DFT results

Pd on the Hf site (Pd_Hf) in monoclinic hafnium oxide [P2_1/c] (charge +1, spin 1/2, about C1 symmetry, nucleus: O with 3 Hf at 2.04 to 2.18 Å, 2.72 Å from the atom with the most spin) was studied in DD-PBE0 on HSE06 geometries, where its Fermi contact hyperfine coupling a_iso of ¹⁷O equals -9.59 MHz, its uniaxial hyperfine constant b of the oxygen-17 nucleus (A∥ = a + 2b) equals -9.65 MHz, its CQ(¹⁷O) equals 1.40 MHz and its atomic spin population (Voronoi partitioning) equals 0.055 electrons.

Pb on Al's site in alpha-Al2O3 [R-3c] (charge 0, spin 1/2, about C3 symmetry, nucleus: O with 4 Al at 1.81 to 2.01 Å, 4.21 Å from the atom with the most spin, mean of 3 alike) was studied in DD-PBE0 on HSE06 geometries, where its Fermi contact hyperfine coupling a_iso of ¹⁷O equals -5.90 MHz, its uniaxial hyperfine constant b of the oxygen-17 nucleus (A∥ = a + 2b) equals -1.35 MHz and its atomic spin population (Voronoi partitioning) equals 0.007 electrons.